Simulation summary

HISS gives HfTa2NbN4 [P3m1, no. 156] a density of states within about 0.4 eV of the Fermi level of 0.178 states/eV per atom.

HSE predicts that Cs3KAu2P2 [Pm, no. 6] (remark: doubtful) has a mean electron mass of 0.39 m_e.

RS-DDH gives NaScIn2Cl6 [R3, no. 146] a computed widest gap near the Fermi level of 5.045 eV and a computed gap between filled and empty levels of 5.045 eV.

SOGGA11 predicts that BaMgIn2Ga2 [P-3m1, no. 164] has an energy of formation of -0.4 eV/atom.

GGA-PBEsol gives a (10-10) slab of MgIn6Sn2 [P-3m1, no. 164] (film thickness 9.0 Å) a surface energy of 0.4 J/m2.

HSE predicts that a (100) slab of InGa2As3 [C2, no. 5] (film thickness 6.1 Å) has an ionization energy of 5.3 eV.

GGA-PBEsol gives a (100) slab of Ni7GaP2 [I4/mmm, no. 139] (film thickness 3.6 Å) a density of states within about 0.2 eV of the Fermi level of 0.940 states/eV per atom.

r2SCAN+rVV10 gives substitutional Tl on the Sn site (2-fold site) in Sn2InSbSe5 [P21, no. 4] (site fraction 1/8) a lattice constant a of 4.080 Å, a lattice constant b of 13.21 Å, a lattice constant c of 9.396 Å, a mean distance from the doped site to its 2 nearest neighbours of 3.160 Å and a change in volume per atom of 0.217 %.

PET-OMat-S (machine-learned potential) predicts that substitutional Al on the Co site in Y2CoAg [P4/mmm, no. 123] (site fraction 1/8) has a substitution energy of -0.3 eV.

PBEsol+U gives LaRh2Si2 [Fmmm, no. 69] a density of states within about 0.4 eV of the Fermi level of 0.527 states/eV per atom.

HSE gives the (100) surface of HfRu2Si2 [I4/mmm] (6.1 Å film) (remark: doubtful: it includes the strain energy of another functional's geometry) a surface energy of 2.7 J/m2.

PBEsol+SOC gives In3S4 [Fd-3m, no. 227] a density of states within about 0.4 eV of the Fermi level of 0.327 states/eV per atom.